Calculated properties

crystal	space group	case	functional	remark	density of states N(E) averaged over approximately EF ± 0.4 eV [states/eV per atom]
NaAg2	Fd-3m	-	DFT-PBEsol	-	0.277
ZrHfSe2Te2	P-3m1	In substitutional on Hf, site fraction 1/4	rev-vdW-DF2	-	0.293
ThCr2Si2-type Pd2BaAs2	-	-	DFT-PBE	doubtful: the average over energy may be far from the value at the Fermi level itself, and can even change the other way	0.520
TaWS4	P-6m2	Sb substituting for W, 1 in 4	DFT (LDA)	doubtful	0.451
Pd2SrAsP	Fmm2	-	SCAN	-	0.408
Ru2SrBaO6	Amm2	neutral O vacancy (site 3 of 4), calculated in a cell of 30 atoms	DFT-PBEsol	-	0.598
SnCSi6	R3m	neutral C vacancy, calculated in a cell of 32 atoms	DFT-PBE	-	0.217
LaTi3Si4	Pm	neutral Si vacancy (site 3 of 4), 32-atom cell	DFT-PBEsol	-	0.701
SnCdZr4C2	P-6m2	Pb substitutional on Sn, site fraction 1/4	DFT (LDA)	-	0.487
Ni4CoSi10	Immm	Ag substitutional on Ni (site 2 of 2), site fraction 1/8	PW91	-	0.270
cubic Laves phase Mo2Hf	-	-	DFT (LDA)	-	0.579
CuYAsP	P4/nmm	Pb substitutional on As, Pb doping level: 25%	DFT-r2SCAN	doubtful	0.258
WGe2	I4/mmm	neutral antisite W on the Ge sublattice, calculated in a cell of 27 atoms	DFT-PBEsol	-	0.344
Ga2PSb	P3m1	Mg substitutional on Ga (next to 3 P and 1 Sb), site fraction 1/18	BLYP	-	0.110
Sn2CGe	P-4m2	-	DFT-PBE	-	0.152
Nb2TaN3	P-6m2	O substitutional on N (next to 6 Nb), O doping level: 3.7%	DFT-PBEsol	-	0.081